compound; space group; system; theory; average distance between the defect O atom and 2 neighboring C atoms [Å]
C; Fd-3m, #227; As_{C}–O_{C}, Cs geometry, charge q = +1; PBEsol at r2SCAN's lattice; 1.413